We ran HSE06 on r2SCAN+rVV10 geometries on AlN held in the flat h-BN-type structure with 33.3% cation substitution by scandium arranged as complete [0001] columns (fully relaxed Al32Sc16N48 supercell) (remark: not checked against measurements) and found that its highest filled level relative to the wurtzite phase's (aligned at the anions) is 1.45 eV and its lowest empty level relative to the wurtzite phase's (aligned at the anions) is -0.55 eV.

We ran PBE0-D3(BJ) on r2SCAN+rVV10 geometries on the reaction Si-O + H2S → Si-SH + H-O of one molecule with one Si-O bond in organosilicate glass (SiCOH) with CH3/Si = 2/3 (Si27C18O45H54 model) (one typical bond, r = 1.62 Å, θ(Si–O–Si) = 150°, nearest neighbors of attacked Si: 3 O and 1 C, of leaving O: 2 Si) (remark: barely checked against measurements; the glass is a bond-switching model; probably about 0.2 eV too low, to judge by coupled cluster on molecules) and found that its transition-state energy (relative to the free gas and the empty glass) is 1.85 eV and its activation barrier (from the molecule's lowest state beside the bond) is 2.21 eV.

When the gas-phase dissociation SiCl2(thf)⁻ (in loosely held pieces) → SiCl2⁻ + THF (thf: tetrahydrofuran) is calculated with ωB97M-V//ωB97X-D3(BJ) (remark: not checked against measurements), the dissociation energy at 0 K is 0.34 eV.

We ran optB88-vdW//r2SCAN+rVV10 on the reaction C8H18O3P* + H2 → OctPO3H2 + H* at a full inhibitor layer of octylphosphonic acid (bound by OctPO3H2 + OH* → PC8H18O3* + H2O; 0.7 per nm²) on SiOCH model surface of methylated a-SiO2 (2.8 Si-CH3/nm², 1.4 OH/nm²) (surface cell area 1.45 nm²) (remark: r2SCAN+rVV10 missed its lab check on layers' densities and losses; one patch of a glass that a learned potential made; the slab may have a lower form) and found that its reaction energy (from the separated reactants to the adsorbed products) is 0.91 eV, its reaction energy (from the separated reactants to the separated products) is 1.95 eV and its desorption energy of the gaseous product is 1.04 eV.